r²SCAN+rVV10 gives BiTeS (C2/m) a reflectivity at 450 nm of 45 %, a reflectivity at 550 nm of 40 %, a reflectivity at 633 nm of 41 % and a reflectivity at 650 nm of 41 %.